Simulation summary

compound  case  functional  remark  result
water-induced splitting of the Si–N linkage of Si(NH2)2F-NHSiH3 (a molecular model of silicon nitride) in aqueous media  3 further explicit waters, in pure water, associative path  PBE0-D3(BJ)/SMD//B3LYP-D4  this method missed its lab check  G(INT3, adduct) − G(separated reactants) at 25 °C 21.2 kJ/mol; free energy ΔG of the fourth reaction intermediate referenced to infinitely separated reactants (adduct, 25 °C) 3.8 kJ/mol; ΔG of the product complex vs. separated reactants (25 °C) -57.6 kJ/mol
the aqueous cleavage of the Si-N bond of Si(OH)3-NH2 (a cluster model of silicon nitride) by NH2O⁻  3 further explicit waters, etchant at 1 mol/L, associative path  ωB97M-V/SMD//B3LYP-D4  this method missed its lab check  G(INT3, adduct) − G(separated reactants) at 25 °C -14.9 kJ/mol; Gibbs free energy of the fourth transition state (Si-N bond cleavage) relative to the separated reactants at 25 °C -12.2 kJ/mol; ΔG of the product complex vs. separated reactants (25 °C) -49.5 kJ/mol
Si-N bond breaking in silicon nitride (modeled by the cluster SiF3-N(SiH3)2) by an aqueous etchant of HF plus H3PO4  3 further explicit waters, etchant at 1 mol/L, its parts already together, associative path  LC-ωPBE-D3(BJ)/SMD//B3LYP-D4  this method missed its lab check  G(INT3, adduct) − G(separated reactants) at 25 °C -21.4 kJ/mol; Gibbs free energy of the fourth transition state (Si-N bond cleavage) relative to the separated reactants at 25 °C -7.0 kJ/mol; ΔG of the product complex vs. separated reactants (25 °C) -35.3 kJ/mol